Computed values

Crystal	Case	Method	Remark	Reaction energy from isolated reactants to isolated products [eV]
threefold-coordinated As with a dangling bond, bonded to one As, one Ga and one In, near the interface of Al2O3 on the As-terminated In0.5Ga0.5As(001) surface	1.4 Å into the In0.5Ga0.5As from interface 2, the lower As-terminated (001) face of In0.5Ga0.5As against Al2O3, total charge 0, reaction: As• + HF → As-F + H	r2SCAN+rVV10	one path at one site in one model; not checked against measurements	1.81
a Ge dangling bond (backed by two Si and one Ge) near the interface of SiO2 on relaxed Si0.25Ge0.75(001)	1.4 Å into the Si0.25Ge0.75 from interface 1, total charge 0, reaction: Ge• + HF → Ge-F + H	hybrid DFT (HSE06)	one path at one site in one model; not checked against measurements	1.39
three-coordinated Si dangling-bond site (all three neighbours Si) near the interface of HfO2/SiO2 on a Si(001) substrate	0.6 Å into the Si from interface 4, the lower (001) face of Si against SiO2, total charge 0, reaction: Si• + H2 → Si-H + H	RPBE	one path at one site in one model; an end point may not be fully relaxed; the same calculation in HSE06 missed its lab check	1.50
a Si dangling bond (backed by three Si) near the interface of Al2O3 on Si(001)	0.9 Å into the Si from interface 1, the upper (001) face of Si against Al2O3, total charge 0, reaction: Si• + HF → Si-F + H	RPBE	one path at one site in one model; not checked against measurements	1.13